First-principles data

GeSnO3 in Pm-3m was studied in PW91 (remark: without LO-TO splitting), where its maximum zone-center phonon frequency (no LO-TO splitting) equals 725 cm-1.
MoNbCN in R3m was studied in LDA, where its electronic density of states near the Fermi level (within about 0.2 eV) equals 0.394 states/eV per atom.
PtTi in P4/mmm was studied in GGA-PBE, where its electronic density of states near the Fermi level (within about 0.4 eV) equals 1.161 states/eV per atom.
Mg2ZnO3 in P-3m1 (+1% biaxial strain in the (0001) plane) was studied in GGA-PBEsol, where its out-of-plane strain ε⊥ for the (0001) orientation equals -0.536 %.